Computed values

Formula & Symmetry & System & Method & Remark & Result \\
\hline
Ba4Mg5Y & - & (110)-oriented slab, ≈12-Å-thick layer with the outermost Ba substituted by Sr, indices in the ordered crystal's lattice basis & r2SCAN & - & work function φ 2.80 eV \\
Cu2GeS3 (1 0 0) surface & Imm2, No. 44 & 7.5 Å thick & PBEsol & - & surface energy per unit area 0.42 J m⁻² \\
Ba2H6LiNa & P4/mmm, No. 123 & magnesium-for-sodium substitution, on 1 of 4 sublattice sites & LDA & doubtful: it includes the strain energy of another functional's geometry & energy of substitution -0.15 eV \\
BiSc5Te4 (0 1 0) surface & Immm, No. 71 & 8.8 Å thick & r2SCAN & - & work function φ 3.25 eV \\
Y2Zn3 & Cmcm, No. 63 & - & PET-MAD-S 1.6 (machine-learned potential) & - & Debye temperature ΘD from the average sound velocity 273.4 K \\
AgAl6Sr & P4/mmm, No. 123 & - & HSE06 & - & D(E) averaged from about 0.4 eV below to about 0.4 eV above EF 0.247 states/eV per atom \\
Ba4Br4Si & P-1, No. 2 & - & r²SCANh & - & theoretical Eg 1.07 eV \\
monoclinic Pt3Si & - & bismuth-for-silicon substitution, on 1 of 8 sublattice sites & r2SCAN & - & D(E) averaged from about 0.4 eV below to about 0.4 eV above EF 0.324 states/eV per atom \\
Au12InPd3 & P4/mmm, No. 123 & neutral vacant palladium site (site 2 of 2), 32 atoms per supercell & r2SCAN & - & D(E) averaged from about 0.4 eV below to about 0.4 eV above EF 0.288 states/eV per atom \\
CSi4Sn3 & Cm, No. 8 & - & PET-MAD-S 1.6 (machine-learned potential) & - & atomic volume 22.5 Å³/atom \\
3R beta-CuCNS & R3m & Ga substituting for C, 1 in 8 & r²SCAN+rVV10 & - & total spin magnetic moment of the cell 0.980 Bohr magnetons; largest local spin magnetic moment μ_spin 0.205 Bohr magnetons \\
PdAgS4 & P2/c & (010) surface, 7.7 Å film & HSE06 & - & theoretical Eg 0.00 eV \\
Al9Mg5 & R-3m, No. 166 & neutral vacant aluminum site (site 3 of 3), supercell size: 56 atoms, chemical potential limit: Mg-rich & PBEsol & doubtful & formation energy E_f 0.59 eV \\
AsNb4P7Ta4 & Cm, No. 8 & zirconium-for-tantalum substitution (site 2 of 4), on 1 of 8 sublattice sites & r²SCAN-L & - & D(E) averaged from about 0.4 eV below to about 0.4 eV above EF 0.342 states/eV per atom \\
β-HNSr (0 1 0) surface & - & 9.7 Å thick & PBEsol & - & EA 1.67 eV \\
NbZn3Zr4 & P4/mmm, No. 123 & tantalum-for-niobium substitution, on 1 of 4 sublattice sites & PBEsol & - & energy of substitution 0.15 eV \\